(001)-oriented silicon with a chemisorbed hydrogen adlayer (2×1 reconstruction), neutral N atom on Si's site, periodic cell with a 2.36 nm² cross section / r2SCAN+rVV10 / mean length of the N atom's bonds to the host (in the ninth atomic layer) 1.85 Å / mean length of the N atom's bonds to the host (in the top atomic layer, without that site's H) 1.81 Å